Formula, System, Theory, Remark, "Mean E_seg per antisite atom (vs. substitutional site in bulk NiAl, negative = bound) [eV]"
NiAl (CsCl prototype) with Ni replaced by Al at the asymmetric Σ27 (1 -4 1)//(-11 -4 5) 35.4° grain boundary, "antisite coverage 7.66 atoms/nm², most stable arrangement identified", GGA-PBEsol, not checked against measurements; may depend on the cell's size, -1.18